DFT-r2SCAN run on Ba2BN2F (Pnma) finished: m_h* (∥ b) = 1.2 m0, hole effective mass along [100] = 1.2 m0, c-axis hole effective mass = 15 m0
r2SCAN+rVV10 run on Sr3LaY3Te8 (R-3m) finished: average Bader volume per Sr atom = 20.2 Å3, average Bader volume per La atom = 23.7 Å3, average Bader volume per Y atom = 17.1 Å3, average Bader volume per Te atom = 47.5 Å3